DFT results

Q: What does r2SCAN give for tetragonal Rb₂MgHfO₂F₄ in P4/mmm?
A: The theoretical density is 5.68 g/cm^3 and the cohesive energy is 5.30 eV atom⁻¹.

Q: What does r2SCAN+rVV10 give for rhombohedral CsHf₈N₁₀ in R3̄m?
A: The theoretical density is 10.33 g/cm^3, the cohesive energy is 7.21 eV atom⁻¹ and the DOS(E_F) is 0.111 per eV per atom.

Q: What does r2SCAN give for tetragonal LiWAsO₆ in P4₂nm?
A: The theoretical density is 6.68 g/cm^3, the decomposition energy ΔE_d (compound minus competing phases) is 77 meV per atom and the cohesive energy is 5.18 eV atom⁻¹.

Task: estimate the r2SCAN result for HgZnGa3As3Se2 in P1.
Answer: theoretical density 5.96 g/cm^3, decomposition energy ΔE_d (compound minus competing phases) 27 meV per atom and cohesive energy 2.89 eV atom⁻¹

Q: What does r2SCAN give for tetragonal ZnBeTe₂ in I4̄2d?
A: The theoretical density is 5.38 g/cm^3, the decomposition energy ΔE_d (compound minus competing phases) is 7 meV per atom and the cohesive energy is 2.96 eV atom⁻¹.

Q: What does r2SCAN give for rhombohedral Sr₂ZrGeO₆ in R3̄?
A: The theoretical density is 5.82 g/cm^3, the decomposition energy ΔE_d (compound minus competing phases) is 3 meV per atom and the cohesive energy is 6.07 eV atom⁻¹.

Task: estimate the r2SCAN+U result for rhombohedral ZnNiMn₃O₈ in R3̄m.
Answer: theoretical density 4.90 g/cm^3 and decomposition energy ΔE_d (compound minus competing phases) 72 meV per atom

Q: What does PBEsol give for monoclinic Cd₃ZnNb₄O₁₄ in C2?
A: The theoretical density is 5.99 g/cm^3 and the decomposition energy ΔE_d (compound minus competing phases) is 59 meV per atom.

Task: estimate the PBEsol result for cubic NiAlGe in F4̄3m.
Answer: theoretical density 6.04 g/cm^3, decomposition energy ΔE_d (compound minus competing phases) -5 meV per atom and DOS(E_F) 0.34 per eV per atom

Task: estimate the r2SCAN result for monoclinic Ba₂(O₂)(OH)₂ in C2/m.
Answer: theoretical density 4.58 g/cm^3, decomposition energy ΔE_d (compound minus competing phases) 79 meV per atom and cohesive energy 4.43 eV atom⁻¹

Q: What does r2SCAN+rVV10 give for trigonal B₂PoF₆ in P3₁?
A: The theoretical density is 3.65 g/cm^3, the decomposition energy ΔE_d (compound minus competing phases) is 50 meV per atom and the cohesive energy is 4.90 eV atom⁻¹.

Task: estimate the r2SCAN+rVV10 result for triclinic LiAcMo₆Se₆S₂ in P1.
Answer: theoretical density 6.93 g/cm^3, decomposition energy ΔE_d (compound minus competing phases) 3 meV per atom and cohesive energy 4.99 eV atom⁻¹

Measurements on ZrS2 (P-3m1) find a density of 3.87 g/cm³ (hexagonal) and a cohesive energy of 5.98 eV per atom (heats of formation).
Q: What does r2SCAN+rVV10 give for 1T-zirconium(IV) sulfide?
A: The theoretical density is 3.76 g/cm^3, the decomposition energy ΔE_d (compound minus competing phases) is -55 meV per atom and the cohesive energy is 5.82 eV atom⁻¹.

Q: What does r2SCAN give for hexagonal AlNb₂N₃ in P6₃/mmc?
A: The theoretical density is 7.10 g/cm^3, the decomposition energy ΔE_d (compound minus competing phases) is 59 meV per atom, the cohesive energy is 6.51 eV atom⁻¹ and the DOS(E_F) is 0.02 per eV per atom.

Q: What does r2SCAN give for cubic thallium bismuth disulfide in Fd3̄m?
A: The theoretical density is 7.34 g/cm^3, the decomposition energy ΔE_d (compound minus competing phases) is 19 meV per atom and the cohesive energy is 3.04 eV atom⁻¹.

Task: estimate the r2SCAN result for triclinic MoRe₃Te₂Se₄S₂ in P1.
Answer: theoretical density 7.84 g/cm^3, decomposition energy ΔE_d (compound minus competing phases) 133 meV per atom and cohesive energy 4.44 eV atom⁻¹